{"formula": "regular Si-Si bond near the SiO2/Si0.75Ge0.25(001) interface with Si0.75Ge0.25 strained to Si", "case": "1.5 Å into the Si0.75Ge0.25 from interface 1, total charge 0, reaction: Si-Si + H2O → Si-OH + H-Si", "xc": "HSE06", "remark": "one path at one site in one model; a route with other bond changes is lower; more than one step, with one saddle converged; HSE06 and r2SCAN have different tops; not checked against measurements", "ETS − E(site⁰) − E(H2O, gas) [eV]": 2.89}
{"formula": "normal near-interface C-C bond in model 4 of the polar-face SiO2/4H-SiC stack", "case": "1.1 Å into the 4H-SiC from interface 1, the Si face, (0001), of 4H-SiC against SiO2, total charge 0, reaction: C-C + H2O → C-OH + H-C", "xc": "HSE06", "remark": "one path at one site in one model; not checked against measurements", "ETS − E(site⁰) − E(H2O, gas) [eV]": 3.63, "energy of the final state with respect to the neutral site plus free H2O [eV]": 1.44}
{"formula": "regular Si-N bond near the interface of Si3N4 on Si(001)", "case": "1.8 Å into the amorphous Si3N4 from interface 1, total charge 0, reaction: among the atoms of Si-N + H2O, a step that breaks Si-N and O-H and forms Si-O and N-H", "xc": "r²SCAN", "remark": "one path at one site in one model; a more direct path may be much lower; not checked against measurements", "ETS − E(site⁰) − E(H2O, gas) [eV]": 1.50}